## Cu substituting for Al at the Σ5 (310)[001] symmetric tilt grain boundary in θ-CuAl2, substituting for Al 2.3 Å from the boundary plane, one antisite atom per 0.91 nm²
r2SCAN results
remark: not checked against measurements
impurity segregation energy with respect to a substitutional lattice site in bulk CuAl2 (negative if bound): -0.19 eV